First-principles data

We ran r²SCAN+rVV10 on K5PaTe5 [C2/m] and found that its avg. Bader charge (K) is 0.79 e, its avg. Bader charge (Pa) is 1.98 e and its avg. Bader charge (Te) is -1.18 e.

We ran r²SCAN+rVV10 on C11H13NO [P21] and found that its avg. Bader charge (C) is 0.11 e, its avg. Bader charge (H) is 0.11 e, its avg. Bader charge (O) is -1.27 e and its avg. Bader charge (N) is -1.35 e.

When B6Fe20Ti3 [Fm-3m] is calculated with r2SCAN, the avg. Bader charge (Ti) is 1.36 e, the avg. Bader charge (Fe) is 0.08 e and the avg. Bader charge (B) is -0.95 e.

When YbHgSn [P63mc] is calculated with r2SCAN, the avg. Bader charge (Yb) is 1.36 e, the avg. Bader charge (Hg) is -0.87 e and the avg. Bader charge (Sn) is -0.48 e.

We ran r²SCAN+rVV10 on C12H4N2S2 [P-1] and found that its avg. Bader charge (C) is 0.10 e, its avg. Bader charge (H) is 0.12 e, its avg. Bader charge (N) is -1.25 e and its avg. Bader charge (S) is 0.41 e.

We ran r2SCAN on LaMg3Pd2 [C2/m] and found that its avg. Bader charge (La) is 1.46 e, its avg. Bader charge (Mg) is 1.34 e and its avg. Bader charge (Pd) is -2.74 e.

We ran r2SCAN on K4MgN8U3 [R-3m] and found that its avg. Bader charge (K) is 0.78 e, its avg. Bader charge (Mg) is 1.73 e, its avg. Bader charge (U) is 2.48 e and its avg. Bader charge (N) is -1.54 e.

We ran r²SCAN+rVV10 on C4H5F2NO2 [P21/c] and found that its avg. Bader charge (C) is 1.04 e, its avg. Bader charge (H) is 0.18 e, its avg. Bader charge (O) is -1.21 e, its avg. Bader charge (N) is -1.31 e and its avg. Bader charge (F) is -0.67 e.